DFT results

Task: estimate the r²SCAN, for the best-conducting or the mean polarisation result for Ti4MoSe4 [I4/m] (remark: above a zero of ε1 at 0.27 eV that is too damped to count).
Answer: first plasmon energy E_p (best-conducting or mean polarisation) 21.43 eV